First-principles data

| formula | space group | system | functional | result |
|---|---|---|---|---|
| rhombohedral LiTePSe | R3m | - | HSEsol | theoretical direct gap E_g,dir 0.362 eV |
| monoclinic V2InO6 | C2/m | +2.25% biaxial strain in the (001) plane | r2SCAN | volume per atom 12 Å³/atom |
| orthorhombic Sb2TeO6 | Ccce | - | r2SCAN | threshold energy for strong absorption (10 per micrometer) 2.387 eV; reflectivity R(λ = 589 nm) 24.34 %; refractive index n (λ = 589 nm) 2.945; extinction coefficient κ (λ = 589 nm) 0.087; refractive index n (λ = 193 nm) 2.091; extinction coefficient κ (λ = 193 nm) 1.497 |
| trigonal LaYGeN2O2 | P3m1 | - | SevenNet-0 (machine-learned potential) | E_f -1.7 eV/atom |